Simulation summary

r2SCAN predicts that orthorhombic IrCo₃ in Imm2 (under biaxial strain of +1.6% in the (001) plane) has an electronic density of states near the Fermi level (within about 0.2 eV) of 0.865 states/eV per atom, a mean Fermi velocity ⟨vF⟩ of 3.309 10⁵ m/s, a spin polarisation in the vicinity of the Fermi level of -42.66 % and a largest on-site spin moment of 1.906 μ_B.

HSE06 predicts that trigonal Rb₂AgCrI₆ in P-3m1 has a formation energy from the elements of -1.06 eV atom⁻¹.

PET-MAD-S 1.6 (machine-learned potential) gives orthorhombic In₄AlAs₂Sb₃ in Imm2 a formation energy from the elements of -0.29 eV atom⁻¹.

PBEsol gives hexagonal FePdS₂ in P-6m2 (at 16 GPa) (remark: doubtful) a lattice constant c of 7.192 angstrom and a mean NN distance of 2.185 angstrom.

r2SCAN predicts that Cs3Na6SbAs2O12 in I222 (+1.5% shear strain between [010] and [001]) has a calculated smallest direct gap of 3.490 eV.

r2SCAN predicts that α-Ta2C in P-3m1 has an electronic density of states near the Fermi level (within about 0.2 eV) of 0.224 states/eV per atom, a mean Fermi velocity ⟨vF⟩ of 5.017 10⁵ m/s, an arithmetic mean of the Voigt and Reuss shear moduli of 149.2 GPa, a VRH-averaged elastic modulus E of 378.5 GPa, a C11 of 494.3 GPa and a C12 of 172.2 GPa.

PBEsol+D3(BJ) predicts that monoclinic Al₂Si₂S₅O in Cm (remark: doubtful: it includes the strain energy of another functional's geometry) has a formation energy from the elements of -1.18 eV atom⁻¹.

PBEsol predicts that AgZnPS2O2 in C2 has a calculated electronic band gap of 1.86 eV.

HSE06 gives a nanosheet of Ge₂SeTe (uniaxial ε = +1.5% along the shortest lattice translation) (remark: doubtful) an ionization potential (IP) of 4.42 eV.

r²SCAN+D3(BJ) predicts that triclinic C₁₂H₁₆Cl₂AgN₄O₈ in P-1 has a formation energy from the elements of -0.13 eV atom⁻¹.

PBEsol gives tetragonal MnFe₂Pt in I-4m2 (in the unit cell of MoFe₂Pt) a mean NN distance of 2.609 angstrom and an average distance from the Mn site to its 12 nearest neighbors of 2.631 angstrom.

PBEsol gives monoclinic In₅GaNAs₅ in Cm (at 2 GPa) an electronic density of states near the Fermi level (within about 0.4 eV) of 0.125 states/eV per atom.